## 4H-SiC (space group P63mc), Er on Si's site, 4H polytype, quasi-cubic (k) Si site, charge -1
r2SCAN + T-matrix results
remark: not checked against measurements; the defect's scattering is probably a little low; a weak resonance can come from the cell's size
resonance frequency for phonon scattering: 3.1 THz